We ran r²SCAN+rVV10 on an O atom (bonded to C, and to Si of the surface) of intact adsorbed HCOOH on pristine β-Si3N4(0001) (areal coverage of 0.67 per square nanometer) (remark: the surface is metastable, as it has a lower form; at best metastable, as a reacted form is lower) and found that its bond length O-C is 1.38 Å, its bond length O-Si (to the surface) is 1.65 Å and its height above the adsorbate-free surface's top heavy atom is 1.0 Å.

We ran r²SCAN+rVV10//rev-vdW-DF2 on the reaction NiCp(NO)* + H* → Ni(NO)* + CpH* on Ni(111) (remark: the same calculation in rev-vdW-DF2 missed its lab check; the path's real top is probably higher; only an estimate, as no saddle converged) and found that its activation barrier from the separately adsorbed reactants is 1.29 eV.

When the aqueous cleavage of the Sn-O bond of SnF3-OSi(OH)3 (a cluster model of a silicate of Sn) by OH⁻ (3 further explicit waters, etchant at 1 mol/L, hydrolysis) is calculated with LC-ωPBE-D3(BJ)/SMD//B3LYP-D4 (remark: this method missed its lab check; includes the metal's uptake of water; the metal may hold too few waters; forms with a further bridge, which can be much lower, were left out), the Gibbs energy of the reactant complex relative to the separated reactants (25 °C) is -196.7 kJ/mol, the Gibbs energy of the transition state relative to the separated reactants (Sn-O breaks, 25 °C) is -143.3 kJ/mol and the Gibbs energy of the product complex relative to the separated reactants (25 °C) is -183.5 kJ/mol.

When iridium in place of an tantalum atom in amorphous Ta4N5 (site-averaged) is calculated with RPBE on r²SCAN geometries (remark: not checked against measurements; a learned potential made the glass; some hops differ from the host atom's; only 2 sites gave a value; sites were chosen for an easy hop of the host's atom), the binding energy to a neighbouring Ta vacancy (positive if they attract) is -0.60 eV.

When an O atom (bonded to 4 Zn; 2.65 Å from the defect) at interstitial H (charge -1; as a hydroxyl; nearest metals Zn at 2.4 Å, Zn at 2.4 Å, Zn at 2.6 Å, Zn at 2.8 Å and In at 2.9 Å) in amorphous In-Zn mixed oxide with a molar In-to-Zn ratio of 1:5 is calculated with HSE06 on r²SCAN geometries (remark: such values missed their lab check; a learned potential made the glass; it may ionize in a larger cell; metals trap two of the electrons, and in HSE06 such forms are almost never as stable as charge +1), the quadrupole coupling C_Q of ¹⁷O is -3.35 MHz.

We ran r²SCAN on HSE06 geometries on the point defect Ag_Hf in m-HfO2 (charge -2, spin 1/2, about C1 symmetry, nucleus: O with 3 Hf at 2.13 to 2.19 Å and 1 Ag at 2.23 Å, 2.23 Å from the atom with the most spin) (remark: in a test radical the isotropic part was over 25% off the all-electron value) and found that its isotropic ¹⁷O hyperfine coupling a is -52.1 MHz and its axial ¹⁷O hyperfine coupling b (A∥ = a + 2b) is -19.8 MHz.

When the gas-phase dissociative electron attachment e⁻ + SbCl2(NHtBu) → SbCl(NHtBu)⁻ + Cl is calculated with r²SCAN-D4//ωB97X-D3(BJ) (remark: not checked against measurements), the thermochemical threshold energy at 0 K is 2.09 eV.

When MoI* → Mo* + I* on Si-terminated Mo5Si3(110) is calculated with harmonic transition-state theory on RPBE//rev-vdW-DF2, the log10 of the forward rate constant in s⁻¹ (200 °C) is -0.9, the log10 of the forward rate constant in s⁻¹ (300 °C) is 1.5, the log10 of the forward rate constant in s⁻¹ (400 °C) is 3.2 and the log10 of the backward rate constant in s⁻¹ (300 °C, per site at unit coverages) is 6.1.

When gaseous HfH (name: hafnium monohydride) is calculated with binary-encounter-Bethe (BEB) theory on Hartree-Fock orbitals with an ωB97M-V threshold (remark: not checked against measurements; its ionization threshold is unsure), the total electron-impact ionization cross section at 8 eV is 0.629 Å², the total electron-impact ionization cross section at 10 eV is 1.89 Å² and the total electron-impact ionization cross section at 12 eV is 2.97 Å².

We ran rev-vdW-DF2 on Mg_4 cluster on the clean GaAs(110) surface (lowest-energy isomer identified, without surface reaction) (remark: the same calculation in r2SCAN+rVV10 missed its lab check; a larger cell may hold a lower, longer shape; the flat form isn't level) and found that its binding energy per atom against isolated adatoms (positive if bound) is -0.05 eV, its energy per atom relative to the bulk metal is 0.13 eV, its binding energy per atom against free atoms (positive if bound) is 1.24 eV and its energy to split into adsorbed clusters of 2 and 2 atoms is 0.45 eV.

We ran r²SCAN+rVV10 on rescaled rev-vdW-DF2 geometries on inward diffusion of P at the Si-terminated IrSi(011) surface (axes b < a < c, 1.3 P atoms/nm², from its most stable site up to 2.15 Å deep to that 2.15 to 4.3 Å deep) (remark: not checked against measurements; a host atom moved far off its site; metastable, as a structure with a displaced host atom lies over 1 eV lower; a whole plane shifted sideways, so it may depend on the slab's size; the saddle leads to a state with a displaced host atom; not the effective barrier, as the route passes a lower minimum that would trap the atom) and found that its energy of the saddle point relative to the starting site (without zero-point energy) is 1.56 eV.

We ran r²SCAN+rVV10 on the etch step *OH + *OH → *O + H2O(g) (H2O forming from OH and a neighbouring OH; once the site has reacted with 2 HF) on pristine (111) facet of bixbyite-phase In2O3 (1.78 nm² supercell) and found that its O-H distance at the transition state (a bond that the reaction forms) is 1.11 Å, its O-H distance at the transition state (a bond that the reaction breaks) is 1.42 Å, its O-In distance at the transition state (a bond that the reaction breaks, shortest of 3) is 2.39 Å, its O-In distance at the transition state (a bond that the reaction breaks, longest of 3) is 3.84 Å and its lower bound on the transition state's imaginary frequency is 385 cm-1.